First-principles data

At the DFT (PBE) level, Hf2TaS5Se (P3m1) (+2% uniaxial strain along [1-100]) shows a calculated band gap of 0.00 eV.
In experiments on BN (P63/mmc), the band gap is 6.4 eV (hexagonal, approximate). At the PBE+rVV10L level, BN (P6_3/mmc) shows a calculated band gap of 3.71 eV.
As measured, Al3Ti (phase not stated) has a band gap of 0 eV (metallic, no gap). At the WC level, D022 Al3Ti (I4/mmm) shows a calculated band gap of 0.00 eV.
At the DFT (LDA) level, SSeSn3Te (I4mm) ((100) biaxial strain, ε∥ = +2%, ε⊥ = 0) shows a calculated band gap of 0.17 eV.
According to HSEsol, GdN2Y (P-6m2) has a calculated band gap of 1.03 eV.
According to DFT (PBEsol), PSbSr3 (Pmm2) has a calculated band gap of 0.22 eV.
Experimentally, Te (trigonal) at ambient pressure has a band gap of 0.33 eV (300 K, direct). At the DFT (LDA) level, Te (Pm-3m) (at 3 GPa) shows a calculated band gap of 0.00 eV.
According to DFT (PBE), Au2Br5Cs2I (Fmm2) (remark: doubtful) has a calculated band gap of 0.61 eV.
At the DFT (PBE) level, NbO10Ta2V (Pm) ((001) biaxial strain, ε∥ = -2.4%, ε⊥ = 0) shows a calculated band gap of 1.46 eV.
According to HSE06@PBE, AgOSY (P3m1) has a calculated band gap of 2.05 eV.
According to PBEsol+D3, MgCdTe2 (R3m) has a calculated band gap of 1.48 eV.
At the HSE06@PBE level, Mg2S3SeZn2 (P3m1) shows a calculated band gap of 3.03 eV.